Simulation summary

Within r²SCAN+rVV10, YAG (110) with a strontium fluoride (110) overlayer is found to have a closest atomic contact across the interface of 1.77 Å.
copper tantalum sulfide (100) with a calcium oxide (100) overlayer was studied in r²SCAN+rVV10, where its closest atomic contact across the interface equals 1.84 Å.
Within r²SCAN+rVV10, beryllium oxide (101̄0) with a LaNi₂ (111) overlayer is found to have a closest atomic contact across the interface of 2.52 Å and an interface dipole barrier of -0.471 eV.
cubic zinc sulfide (110) with a tantalum hemicarbide (011̄1) overlayer was studied in r²SCAN+rVV10, where its closest atomic contact across the interface equals 2.13 Å and its interface dipole barrier equals 0.189 eV.
Within r²SCAN+rVV10, gallium antimonide (100) with a thorium monophosphide (100) overlayer, lattice match 2 is found to have a closest atomic contact across the interface of 3.13 Å and an interface dipole barrier of -1.26 eV.
Within r²SCAN+rVV10, silver indium telluride (110) with a tetragonal molybdenum dioxide (100) overlayer is found to have a closest atomic contact across the interface of 3.24 Å and an interface dipole barrier of 1.05 eV.
P42/mnm TaO2(110) on P63mc CdS(10-10) was studied in r²SCAN+rVV10, where its closest atomic contact across the interface equals 2.24 Å and its interface dipole barrier equals 0.379 eV.
lithium fluoride (100) with a lanthanum dihydride (111) overlayer was studied in r²SCAN+rVV10, where its closest atomic contact across the interface equals 2.10 Å and its interface dipole barrier equals 0.678 eV.